First-principles data

Calculations on AlGa2B3N6 (P31m) with HSE06@PBE yield a calculated VBM–CBM gap of 5.14 eV.
Calculations on tetragonal ordered Ga$_{0.8}$Al$_{0.2}$As (I-4) with r2SCAN meta-GGA yield a calculated VBM–CBM gap of 1.20 eV. When Ga0.8Al0.2As (alloy, F-43m) is measured, the band gap is 1.76 eV (film, low temperature, -400 mV bias, photocurrent onset).